Calculated properties

An isolated sheet of Hf1 Si1 Te1 (+1% biaxial strain in its plane) was studied in DFT (PBEsol) (remark: without LO-TO splitting), where its highest-frequency Γ mode without LO–TO splitting equals 320 cm^-1.
As2 Ga2 In1 Sb1 (P3m1, no. 156) was studied in r2SCAN meta-GGA (remark: doubtful: the k-mesh, or the interpolation on it, may be too coarse), where its polycrystalline longitudinal sound velocity equals 4.223 km s⁻¹, its polycrystalline shear wave velocity equals 2.287 km s⁻¹ and its elastic-constant Debye temperature T_D equals 254.1 K.
WMoS2Se2 (P3m1) (+1.5% biaxial strain in the (0001) plane) was studied in PBE+D3(BJ), where its ε_zz (z normal to the (0001) plane) equals -0.534 %.
Within r2SCAN+D3(BJ)-ATM, Bi1 C2 Nb1 (P63mc, no. 186) is found to have a theoretical E_g of 0.59 eV.
Within DFT (PBEsol), In2PAs (P3m1) (-1.5% uniaxial strain along [0001]) is found to have a lattice constant a of 4.236 Å, a c of 6.833 Å, a theoretical density of 5.247 g/cm3, an avg. NN distance r_NN of 2.562 Å, a shortest bond length from In to its first coordination sphere of 2.539 Å and a largest In–ligand distance in the first coordination shell of 2.621 Å.
La1 O6 Ti2 Y1 (P4/mmm, no. 123) was studied in DFT (PBE), where its ΔE_f equals -3.07 eV atom⁻¹.
Within rev-vdW-DF2, Bi1 Ga1 Ge2 Se5 (P3m1, no. 156) is found to have a density of states within about 0.2 eV of the Fermi energy of 0.299 states/eV per atom.
Ga1 In3 Se1 Te3 (Immm, no. 71) was studied in PET-OMAD-S (machine-learned potential), where its B_0 equals 49 GPa.